Within ωB97M-V//ωB97X-D3(BJ), the dissociation of gaseous Ru(C2H4)(CO)⁻ into Ru(C2H4)⁻ and CO (remark: not checked against measurements; spin-contaminated) is found to have a dissociation energy at 0 K of 2.38 eV.
the gas-phase dissociation BCl2(OPh)⁺ → BCl(OPh)⁺ + Cl was studied in ωB97M-V//ωB97X-D3(BJ) (remark: not checked against measurements), where its dissociation energy at 0 K equals 2.87 eV.
Within ωB97M-V//ωB97X-D3(BJ), GeH(AsH3)⁺ formation from gaseous GeH2(AsH3)⁺ by neutral loss of H (remark: not checked against measurements) is found to have a dissociation energy at 0 K of 1.95 eV.
Within ωB97M-V//ωB97X-D3(BJ), the gas-phase dissociation TiCpMe2⁺ → TiMe2⁺ + Cp (remark: not checked against measurements; unsure, as CCSD(T) disagrees) is found to have a dissociation energy at 0 K of 3.99 eV.